r²SCAN run on interstitial H in non-crystalline In-Ti oxide of metal ratio In:Ti = 5:1, averaged over sites, E_F = CBM, ½H₂ reference (remark: a learned potential made the glass; not checked against measurements; single trapped electrons weren't searched, and may be lower in hybrids) finished: E^f (q = +1) = -0.82 eV, energy of formation at charge -1, taking only the hydride form for charge -1 = 1.24 eV
rev-vdW-DF2 run on reaction Ti(CH3)Cp2* → TiCp2* + CH3* on Si/Ti-terminated C54-TiSi2(131) (axes a < b < c) (remark: this method missed its lab check; an adsorbate's ring lies on the surface, and has nearly left its metal) finished: activation barrier relative to the adsorbed reactant = 0.66 eV